formula & space group & functional & electronic density of states at the Fermi level N(E$_{F}$) [per eV per atom] \\
\hline
Y3Zn4Al2 & C2/m & r2SCAN & 0.60 \\
V$_{6}$CoAs & Pm$\bar{3}$ & r2SCAN & 1.14 \\
SrCa$_{2}$Pd & Pnma & r2SCAN & 0.53 \\
RbCu$_{4}$Cl$_{7}$ & Pmn2$_{1}$ & r²SCAN+U+rVV10 & 0.14 \\
Nb$_{3}$P & P4$_{2}$/n & r2SCAN & 0.63 \\
ZrNbGa$_{6}$ & P4/mmm & r2SCAN & 0.17 \\
RbPu$_{3}$I$_{8}$ & R$\bar{3}$m & r²SCAN+rVV10 & 1.15 \\
Sc$_{4}$CNS$_{2}$ & P$\bar{3}$m1 & r2SCAN & 0.27 \\
Ti3Zn & Pm-3n & r2SCAN & 0.94 \\
Cu5NiS4 & Pmmn & r2SCAN & 0.40 \\
MnCoSb & Fm$\bar{3}$m & r2SCAN & 0.34 \\
Ti$_{2}$Mn$_{3}$Ga & P6$_{3}$/mmc & r2SCAN & 0.81 \\
Ti$_{4}$VNi$_{3}$ & P4/mmm & r2SCAN & 1.12 \\
CaIrP & I41md & r2SCAN & 0.45 \\
Ti$_{3}$Rh$_{2}$IrGa$_{3}$ & P$\bar{6}$2m & r2SCAN & 0.39 \\
Sr$_{2}$AuGaN & P2$_{1}$/m & r2SCAN & 0.60 \\